Calculated properties

gallium(III) phosphate in Imma, #74
functional: r2SCAN
net spin moment: 0.0 μ_B/atom

Au5Ga4Sb3 in R-3m, #166
functional: PBEsol
density: 10.68 g/cm³
DOS at the Fermi level: 0.36 per eV per atom

Y3Re in Pnma
functional: r2SCAN
net spin moment: 0.0 μ_B/atom

KYHgTe3 in Cmcm
functional: r2SCAN+rVV10
V/N: 34 Å³/atom

Ba2MgH6 in P-3m1, #164
functional: r2SCAN+rVV10
density: 4.05 g/cm³
formation energy ΔEcp relative to the most competing phases: -28 meV atom⁻¹
E_coh: 2.85 eV per atom

ThGeWO7 in R3m, #160
functional: r2SCAN
V/N: 24 Å³/atom

SrMg2N2 in P-3m1, #164
functional: r2SCAN with independent particles and HSE06's gap, at long wavelengths
independent-particle birefringence Δn in the long-wavelength limit: 0.075
static refractive index in the independent-particle approximation: 2.24

hafnium(IV) selenide in R-3m, #166
functional: r2SCAN+D4
calculated energy gap: 0.8 eV
expt.: HfSe2 (P-3m1): band gap = 1.13 eV (n-type)

Ac2MgTl in Fm-3m, #225
functional: PBE
density: 8.06 g/cm³
formation energy ΔEcp relative to the most competing phases: 27 meV atom⁻¹
E_coh: 2.94 eV per atom
DOS at the Fermi level: 1.10 per eV per atom

PtBe in Pm-3m, #221
functional: r2SCAN+rVV10
degree of current spin polarization (negative when minority-spin dominated): 0.0 %
root-mean-square Fermi speed ⟨v_F²⟩^(1/2): 6.90 10⁵ m/s
minimum plasma frequency over all directions: 6.87 eV
resistivity × mean free path (ρλ): 10.4 10⁻¹⁶ Ω m²
ρ × λ (best axis): 10.4 10⁻¹⁶ Ω m²
highest ρλ among the transport axes: 10.4 10⁻¹⁶ Ω m²

NaLi5Sn2 in I-42d, #122
functional: r2SCAN, from the optical spectrum
Drude plasma frequency: 3.85 eV

As2Te2Se in R-3m, #166
functional: r2SCAN
clamped-ion dielectric permittivity ε(∞): 32.90